When Au5 cluster on freestanding monolayer MoS2 with one in 16 top S atoms missing (most favorable adsorption geometry found, cluster unreacted with the surface) is calculated with rev-vdW-DF2 (remark: the same calculation in r2SCAN+rVV10 missed its lab check; each separated part has a vacancy of its own), the −E_form per atom of the adsorbed cluster, relative to isolated adatoms (positive = stable) is -0.37 eV, the E_detach (one atom to an isolated adatom) is -0.14 eV and the E_3 + E_2 − E_N (adsorbed clusters, N the total number of atoms) is -0.22 eV.
When a 5-atom Ag cluster on Si(111), with one CH3 on each top Si atom (lowest form found, unreacted with the surface) is calculated with rev-vdW-DF2 (remark: the same calculation in r2SCAN+rVV10 missed its lab check), the −E_form per atom of the adsorbed cluster, relative to isolated adatoms (positive = stable) is 1.23 eV, the E_detach (one atom to an isolated adatom) is 1.55 eV, the energy per atom relative to the bulk metal is 1.38 eV, the E_bind per atom, free-atom reference (positive = stable) is 1.39 eV and the E_3 + E_2 − E_N (adsorbed clusters, N the total number of atoms) is 1.74 eV.
When gold cluster (n = 5) on a bare alpha-phase Al2O3(0001) substrate (most favorable adsorption geometry found, cluster unreacted with the surface) is calculated with r²SCAN+rVV10 (remark: this method missed its lab check; the flat form isn't level), the −E_form per atom of the adsorbed cluster, relative to isolated adatoms (positive = stable) is 1.32 eV, the E_detach (one atom to an isolated adatom) is 1.33 eV, the energy per atom relative to the bulk metal is 1.27 eV, the E_bind per atom, free-atom reference (positive = stable) is 2.55 eV and the E_3 + E_2 − E_N (adsorbed clusters, N the total number of atoms) is 1.06 eV.
We ran HSE06+D3(BJ)//r²SCAN+rVV10 on a 4-atom Ti cluster on α-cristobalite SiO2(101) with 4.9 F per nm² (lowest form found, unreacted with the surface) (remark: the same calculation in r2SCAN+rVV10 missed its lab check; may include a change of the surface itself; rests on an intact structure that is metastable against reacting with the surface; its magnetic state differs between methods; the flat form isn't level) and found that its −E_form per atom of the adsorbed cluster, relative to isolated adatoms (positive = stable) is 1.86 eV, its E_bind per atom, free-atom reference (positive = stable) is 2.23 eV and its E_2 + E_2 − E_N (adsorbed clusters, N the total number of atoms) is 2.50 eV.
We ran r²SCAN+rVV10 on monolayer MoSe2 with an adsorbed Ni_4 cluster (most favorable adsorption geometry found, cluster unreacted with the surface) (remark: this method missed its lab check; rests on an intact structure that is metastable against reacting with the surface) and found that its −E_form per atom of the adsorbed cluster, relative to isolated adatoms (positive = stable) is 0.09 eV, its E_detach (one atom to an isolated adatom) is 0.24 eV, its energy per atom relative to the bulk metal is 1.92 eV, its E_bind per atom, free-atom reference (positive = stable) is 2.93 eV and its E_2 + E_2 − E_N (adsorbed clusters, N the total number of atoms) is 0.60 eV.
When Cu_3/H:Ge(100)-(2×1), each dimer atom singly H-capped (most favorable adsorption geometry found, cluster unreacted with the surface) is calculated with DFT (PBEsol) (remark: the same calculation in r2SCAN+rVV10 missed its lab check; an atom lies within the surface; includes the cost of raising sunken adatoms to the surface; rests on an intact structure that is metastable against reacting with the surface; the flat form isn't level), the −E_form per atom of the adsorbed cluster, relative to isolated adatoms (positive = stable) is 0.44 eV and the E_detach (one atom to an isolated adatom) is 0.76 eV.
When a 4-atom Mo cluster on monolayer WSe2 (lowest form found, unreacted with the surface) is calculated with r²SCAN+rVV10 (remark: this method missed its lab check; rests on an intact structure that is metastable against reacting with the surface), the −E_form per atom of the adsorbed cluster, relative to isolated adatoms (positive = stable) is 1.85 eV, the E_detach (one atom to an isolated adatom) is 3.04 eV, the energy per atom relative to the bulk metal is 3.41 eV, the E_bind per atom, free-atom reference (positive = stable) is 2.58 eV and the E_2 + E_2 − E_N (adsorbed clusters, N the total number of atoms) is 2.94 eV.
When W6 on θ-TaN(0001) terminated by a full NH layer in place of the next N (most favorable adsorption geometry found, cluster unreacted with the surface) is calculated with r²SCAN+rVV10 (remark: this method missed its lab check; a larger cell may hold a lower, longer shape; rests on an intact structure that is metastable against reacting with the surface; the program warned about an electronic state; the slab's magnetism may be an artefact; an idealized termination), the −E_form per atom of the adsorbed cluster, relative to isolated adatoms (positive = stable) is 0.96 eV, the E_detach (one atom to an isolated adatom) is 1.44 eV, the energy per atom relative to the bulk metal is 3.03 eV, the E_bind per atom, free-atom reference (positive = stable) is 5.32 eV, the E_4 + E_2 − E_N (adsorbed clusters, N the total number of atoms) is 1.84 eV and the E_3 + E_3 − E_N (adsorbed clusters, N the total number of atoms) is 1.80 eV.
We ran r²SCAN+rVV10 on a 5-atom Rh cluster on bare TaC(100) (lowest form found, unreacted with the surface) (remark: this method missed its lab check; a larger cell may hold a lower, longer shape) and found that its −E_form per atom of the adsorbed cluster, relative to isolated adatoms (positive = stable) is 0.49 eV, its E_detach (one atom to an isolated adatom) is 0.58 eV, its energy per atom relative to the bulk metal is 0.57 eV, its E_bind per atom, free-atom reference (positive = stable) is 5.22 eV and its E_3 + E_2 − E_N (adsorbed clusters, N the total number of atoms) is 0.50 eV.
We ran RPBE on 2-atom aluminum cluster on the (110) surface of molybdenum (most favorable adsorption geometry found, cluster unreacted with the surface) (remark: the same calculation in r2SCAN+rVV10 missed its lab check) and found that its −E_form per atom of the adsorbed cluster, relative to isolated adatoms (positive = stable) is 0.16 eV, its E_detach (one atom to an isolated adatom) is 0.32 eV, its energy per atom relative to the bulk metal is -0.54 eV and its E_bind per atom, free-atom reference (positive = stable) is 3.70 eV.
When 2-atom tungsten cluster on the (111) surface of iridium (most favorable adsorption geometry found, cluster unreacted with the surface) is calculated with DFT (PBEsol) (remark: the same calculation in r2SCAN+rVV10 missed its lab check), the −E_form per atom of the adsorbed cluster, relative to isolated adatoms (positive = stable) is -0.13 eV, the E_detach (one atom to an isolated adatom) is -0.26 eV, the energy per atom relative to the bulk metal is 1.86 eV and the E_bind per atom, free-atom reference (positive = stable) is 7.29 eV.
When the RuAl(110)-supported Cu_3 cluster (bare support) (most favorable adsorption geometry found, cluster unreacted with the surface) is calculated with r²SCAN+rVV10 (remark: this method missed its lab check; the program warned about an electronic state; the slab's magnetism may be an artefact), the −E_form per atom of the adsorbed cluster, relative to isolated adatoms (positive = stable) is 0.23 eV, the E_detach (one atom to an isolated adatom) is 0.40 eV, the energy per atom relative to the bulk metal is 0.43 eV and the E_bind per atom, free-atom reference (positive = stable) is 3.71 eV.
When the NiAl(110)-supported Ni_2 cluster (bare support) (most favorable adsorption geometry found, cluster unreacted with the surface) is calculated with RPBE (remark: the same calculation in r2SCAN+rVV10 missed its lab check), the −E_form per atom of the adsorbed cluster, relative to isolated adatoms (positive = stable) is 0.07 eV, the E_detach (one atom to an isolated adatom) is 0.15 eV, the energy per atom relative to the bulk metal is 0.82 eV and the E_bind per atom, free-atom reference (positive = stable) is 3.31 eV.
When a 2-atom In cluster on bare monoclinic HfO2(-111) (lowest form found, unreacted with the surface) is calculated with r²SCAN+rVV10 (remark: this method missed its lab check), the −E_form per atom of the adsorbed cluster, relative to isolated adatoms (positive = stable) is 0.22 eV, the E_detach (one atom to an isolated adatom) is 0.45 eV and the E_bind per atom, free-atom reference (positive = stable) is 1.76 eV.
We ran RPBE on 6-atom Ni cluster on the unpassivated (001) surface of β-Mo2N-type tetragonal W2N (most favorable adsorption geometry found, cluster unreacted with the surface) (remark: the same calculation in r2SCAN+rVV10 missed its lab check; rests on an intact structure that is metastable against reacting with the surface; the surface is metastable, as it has a lower form; the flat form isn't level) and found that its −E_form per atom of the adsorbed cluster, relative to isolated adatoms (positive = stable) is 0.06 eV, its E_detach (one atom to an isolated adatom) is -0.12 eV, its energy per atom relative to the bulk metal is 0.17 eV, its E_bind per atom, free-atom reference (positive = stable) is 3.97 eV, its E_4 + E_2 − E_N (adsorbed clusters, N the total number of atoms) is 0.98 eV and its E_3 + E_3 − E_N (adsorbed clusters, N the total number of atoms) is 0.39 eV.
When a 3-atom Sn cluster on bare NiSi(010), in the setting Pnma, whose b is the shortest axis (lowest form found, including any reaction with the surface) is calculated with r²SCAN+rVV10 (remark: this method missed its lab check; may include a change of the surface itself; it reacts with the surface, and a lower structure may well be missing; the thin slab distorts; the surface is metastable, as it has a lower form), the −E_form per atom of the adsorbed cluster, relative to isolated adatoms (positive = stable) is -0.14 eV and the E_bind per atom, free-atom reference (positive = stable) is 4.25 eV.